Simulation summary

| Formula | Method | Shortest bond from adsorbate C to surface Rh [Å] | Shortest bond from adsorbate O to surface Rh [Å] | Longest C-C bond length within the adsorbate [Å] | C-O bond length within the adsorbate [Å] |
|---|---|---|---|---|---|
| CH2CHCH(CH2)O_ads on rhodium (100) | rev-vdW-DF2 | 2.09 | 2.07 | 1.52 | 1.46 |